DFT results

According to HSE06 on r2SCAN geometries, an O atom (bonded to 2 Ga and 1 Zn; 3.83 Å from the defect) at an O vacancy holding one H (charge -1; as H on metal; the missing O was bonded to 2 In, 1 Ga and 1 Zn; nearest metals In at 1.8 Å, Zn at 1.9 Å, Ga at 2.3 Å, In at 2.6 Å and Zn at 3.0 Å) in amorphous InGaZnO4 (remark: such values missed their lab check; a learned potential made the glass; it may ionize in a larger cell; metals trap two of the electrons, and in HSE06 such forms are almost never as stable as charge +1) has a C_Q (e²qQ/h) of ¹⁷O of 5.91 MHz. According to harmonic transition-state theory on RPBE//rev-vdW-DF2, the reaction MoO2(acac)2* → MoO(acac)2* + O* on Mo(111) (acac: acetylacetonate) (remark: only an estimate, as no saddle converged) has a base-10 logarithm of the forward reaction rate constant in s⁻¹ at 200 °C of 7.2, a base-10 logarithm of the forward reaction rate constant in s⁻¹ at 300 °C of 8.3, a base-10 logarithm of the forward reaction rate constant in s⁻¹ at 400 °C of 9.0, a common logarithm of the rate constant of the back reaction in s⁻¹ per site, at 300 °C and unit coverages of 4.4 and a log10 of the probability of reaction per surface impingement from the gas at 300 °C of 0.0. According to r2SCAN+rVV10 on rev-vdW-DF2 geometries, an ordered monolayer of the phosphonic acid C6H2F5O3P (R-PO(OH)2 → RPO3H* + H*, R = pentafluorophenyl, H* on a surface anion) on bare α-Al2O3(0001) (remark: this kind of calculation missed its lab check; at one density or more, protons moved, so the layer isn't quite the equation's product; at one density or more, includes a rearrangement of the surface) has a packing density with the lowest energy per molecule among 2.04, 2.56 and 3.41 of 2.56 molecules/nm². At the DFT (PBEsol) level, cleavage fracture on a (0001) plane decorated with Ca_Co substitutional defects in Co (P63/mmc, No. 194) (4.78 Ca per nm² or 1 per 4 primitive cells of the plane, neutral cell, cut between atomic planes 1.98 Å apart) shows a rigid decohesion energy at an opening of 0.25 Å of 0.315 J m-2, a rigid decohesion energy at an opening of 0.45 Å of 0.819 J m-2, a rigid decohesion energy at an opening of 0.57 Å of 1.158 J m-2, a rigid decohesion energy at an opening of 0.65 Å of 1.386 J m-2, a rigid decohesion energy at an opening of 0.9 Å of 2.052 J m-2 and a rigid decohesion energy at an opening of 1.4 Å of 3.076 J m-2. At the ωB97M-V/SMD//B3LYP-D4 level, the aqueous cleavage of the B-O bond of B(OH)F-OSi(OH)3 (a cluster model of borosilicate glass) by HF2⁻ with NH4⁺ (3 further explicit waters, etchant at 1 mol/L, its parts already together, associative path) (remark: this method missed its lab check) shows a Gibbs energy change ΔG for forming the prereaction complex from the separated reactants at 25 °C of 4.9 kJ/mol, a Gibbs free energy of the first transition state (B-F bond formation) relative to the separated reactants at 25 °C of 21.3 kJ/mol, a free energy of intermediate 1 (adduct) at 25 °C with respect to the separated reactants of -21.2 kJ/mol, a relative free energy of the second transition structure (H transfer) at 25 °C, with the sum of the isolated reactants set to zero of 8.4 kJ/mol, a ΔG(IM2) relative to isolated reactants (adduct, T = 25 °C) of 6.4 kJ/mol and a G_rel of the product complex (25 °C, reference: infinitely separated reactants) of -40.3 kJ/mol. At the DFT (r2SCAN) level, an O atom (bonded to 1 Ga and 3 Zn; 3.09 Å from the defect) at an O vacancy (charge +2; the missing O was bonded to 4 Zn; nearest metals Zn at 2.1 Å, Zn at 2.6 Å, Zn at 2.8 Å, Zn at 2.9 Å and Ga at 3.5 Å) in amorphous oxide with a metal composition of In:Ga:Zn = 1:3:6 (remark: such values missed their lab check; a learned potential made the glass) shows a C_Q (e²qQ/h) of ¹⁷O of 4.08 MHz and an electric field gradient asymmetry parameter of 0.55. According to rev-vdW-DF2, outward diffusion of B on Si-terminated TiSi2 (C49) (021) (axes a < c < b, 1.2 B atoms/nm², from its most stable site 2.37 to 4.73 Å deep to that up to 2.37 Å deep) (remark: not checked against measurements; the real surface would probably be partly covered by its own adatoms; a host atom moved far off its site; the saddle leads to a state with a displaced host atom) has an overall energy barrier without zero-point correction of 1.21 eV, a change in the energy barrier on including zero-point energy of -0.02 eV and a ν_0(300 °C) of 6.9e+12 s⁻¹. According to r2SCAN+rVV10, the reaction Ta-N + NH3 → Ta-NH2 + H-N of one molecule with one Ta-N bond in Ta3N5 (amorphous) (at one 2.2 Å bond picked for a low transition state and for a low product, with the attacked Ta bonded to 6 N, and the leaving N to 3 Ta at angles of 94° and 172° to the bond, at the transition state) (remark: a learned potential made the glass; other bonds change too; the attacked bond doesn't fully break) has an imaginary wavenumber ν̃‡ with the spectator glass atoms fixed of 551 cm^-1, an interatomic distance from the attacked Ta center to the leaving-group N of 2.39 angstrom, a distance between the attacked Ta and the N of the molecule of 2.40 angstrom, a distance between the attacking molecule's nitrogen and the transferring hydrogen of 1.18 angstrom and a d(N_leaving–H_transferred) of 1.40 angstrom. At the r2SCAN+rVV10 level, Hf_Al in ordered AlSb0.75As0.25 (P-43m, No. 215) (an ordered alloy) shows an unpaired-spin count for q = +1 of 0.0 and an unpaired-spin count for q = 0 of 1. According to rev-vdW-DF2 with HSE06 band edges, Zr_Al in ordered In0.5Al0.5P (P-4m2, No. 115) (with the pure elements as reservoirs) (remark: not checked against measurements) has a defect formation energy E^f for a mid-gap Fermi level of 0.75 eV and a defect charge state q (E_F at midgap) of 1 e. According to r2SCAN+rVV10, a bilayer of ZrSSe (S-Zr-Se from the bottom) in AbC BaC stacking (sites lettered from the bottom, anions in capitals) (remark: not checked against measurements) has an energy of the valence band top at the Gamma point measured from the vacuum level above of -6.265 eV, a layer 1 character of the valence-band maximum (bottom layer = 1) of 10 %, a layer 2 character of the valence-band maximum (bottom layer = 1) of 90 %, a conduction band minimum at M relative to the top vacuum level of -5.300 eV, a layer 1 contribution to the CBM (layers counted from the bottom) of 100 % and a layer 2 contribution to the CBM (layers counted from the bottom) of 0.00 %. At the r2SCAN on HSE06 geometries level, the C_O-Al_Zr complex in baddeleyite (O2Zr) (charge +2, spin 1/2, on the O site with 3 Zr at a mean 2.09 Å, about C1 symmetry) shows a summed spin population Σρ(Al) of 0.03 electrons, a summed spin population Σρ(C) of 0.52 electrons, a summed spin population Σρ(O) of 0.27 electrons and a summed spin population Σρ(Zr) of 0.18 electrons. According to r2SCAN-D4/SMD//B3LYP-D4 with no outer waters and a literature proton hydration energy, the aqueous equilibrium [Ta(C6H4O2)2(OH)(H2O)2] ⇌ [Ta(C6H4O2)2(OH)2]⁻ + H2O + H⁺ (ligand, in any protonation state: catecholate) (remark: the same calculation in ωB97M-V/SMD missed its lab check; the method's mean absolute error on like measurements is 4.0 log units) has a pKa (25 °C) of -3.3. According to r2SCAN+rVV10//rev-vdW-DF2, the decomposition of chemisorbed or physisorbed CH3CC to surface-bound CH2CC and H on Hf/N-terminated HfN(100) (remark: the same calculation in rev-vdW-DF2 missed its lab check) has an activation energy (E_a) relative to the adsorbed reactant state of 1.01 eV. According to ωB97M-V//r2SCAN+rVV10, the reaction Zr* + F* + Ga(NMe2)3(g) → Zr(NMe2)* + GaF(NMe2)2(g) at a top Zr atom (originally bonded to 6 F; already out on the surface, 6.4 Å from its lattice site) on fluorinated monoclinic ZrO2(-111), with 18.0 F per nm² (in a rebuilt form of the surface, 1.33 nm² cell) (remark: not checked against measurements; includes a rearrangement of the surface; the surface has many rebuilt forms, and lower ones may exist; the surface is metastable, as it has a lower form) has a ligand uptake energy (negative = exothermic) of -0.01 eV. At the r2SCAN with a full core hole level, an O atom (neighbours Zn at 1.91 Å (which has 4 O), Zn at 1.94 Å (5 O), In at 2.07 Å (5 O), In at 2.34 Å (6 O)) in amorphous In-Zn oxide (In:Zn = 5:1) (defect-free, quenched sample 5, 1 eV broadening, energy scale calibrated to ZnO's measured peak) (remark: not checked against measurements; a learned potential made the glass) shows a peak absorption cross section at the oxygen K edge (1st peak out of 2) of 0.95 Mb and an O K-edge absorption cross section at the 2nd of 2 peaks of 0.43 Mb. According to HSE06 (relaxed in HSE06), one Cl atom replacing one O atom in amorphous Ga-Zn oxide (Ga:Zn atomic ratio 5:1) (at an O site originally bonded to Ga at 1.86 Å, Ga at 1.86 Å, Ga at 1.95 Å) (remark: a learned potential made the glass; not checked against measurements; one site in one model; one of its charges may have a lower form; the ion has left its site, so it's more like an interstitial near a neutral vacancy; includes a lasting rearrangement of the glass) has an E_CBM - E(+/-) of 0.10 eV. At the r2SCAN+rVV10 with HSE06 band edges level, interstitial Fe in wurtzite CdSe (P63mc) (remark: a lower state may be missing; such peaks were too low in GaN) shows an E_em (radiative h⁺ capture, initial charge +1) of 0.62 eV. At the HSE06 on r2SCAN geometries level, an O atom (bonded to 2 Ga and 1 Zn; 3.41 Å from the defect) at an O vacancy holding two H (charge +2; as one H on metal and a hydroxyl; the missing O was bonded to 2 In, 1 Ga and 1 Zn; nearest metals Zn at 1.8 Å, Ga at 1.9 Å, In at 2.8 Å, In at 2.8 Å and In at 3.2 Å) in amorphous oxide with a metal composition of In:Ga:Zn = 3:2:1 (remark: such values missed their lab check; a learned potential made the glass; the sign means little, as η is near 1) shows a C_Q (e²qQ/h) of ¹⁷O of 5.09 MHz. At the DD-RSH-CAM level, Zr_Ge in α-quartz GeO2 (remark: a charge may not be stable) shows a classical activation energy for non-radiative electron capture by a centre of charge +1 of 1.22 eV. At the ωB97M-V/C-PCM//B3LYP-D4 level, the bond-cleaving attack of HF, accompanied by H3PO4, on the Si–N bond of the Si3N4 cluster model Si(NH2)F2-N(SiH3)2 in water (3 further explicit waters, etchant at 1 mol/L, its parts already together, associative path) (remark: this method missed its lab check; a structure keeps a stray imaginary mode) shows a ΔG(IM2) relative to isolated reactants (adduct, T = 25 °C) of -38.1 kJ/mol. According to optB88-vdW//rev-vdW-DF2, the transfer of one chlorine atom from AlCl3* to the surface, leaving AlCl2*, on NiAl(110) (Al/Ni-terminated, 8.5 preadsorbed CO/nm²) (0.94 nm² cell) (remark: the same calculation in rev-vdW-DF2 missed its lab check on clean surfaces' barriers; the barrier may be too high, as the path starts above the reactants' lowest state; the saddle has no imaginary mode on a rigid slab; any barrier to entering the layer is left out) has a TS energy vs. gas-phase reactant of -0.38 eV. According to RPBE//r2SCAN+rVV10, the reaction SiH2* → SiH* + H* (further dissociation; following SiH4 → SiH3* + H* and then SiH3* → SiH2* + H*; the grafted Si is bonded to three Cu of the surface) on clean Cu(111) (0.88 nm² cell) (remark: not checked against measurements) has an activation energy of 0.24 eV and a reverse barrier height E_b,rev of 0.23 eV. At the DFT (r2SCAN) level, the H_i-Al_Ti complex in rutile (O2Ti) (charge 0) shows a Bader charge on a single O atom at 2.7 Å from the defect centre, the higher of 2 distinct values there of -1.19 e, an O Bader charge (one atom, 2.8 Å from the defect center) of -1.18 e, a mean QTAIM charge q(Ti) of 2 atoms 2.9 Å from the centre of the defect of 2.31 e, an O Bader charge (one atom, 2.9 Å from the defect center) of -1.28 e, an O Bader charge (one atom, 3.0 Å from the defect center) of -1.19 e and an O Bader charge (one atom, 3.5 Å from the defect center) of -1.18 e.